SCAN+rVV10 run on YInSSe [R3m, rhombohedral] (remark: doubtful) finished: mean electron mass = 0.95 m_e
AM05 run on YV2Ge2 [I4/mmm, tetragonal] finished: density of states within about 0.2 eV of the Fermi level = 0.414 states/eV per atom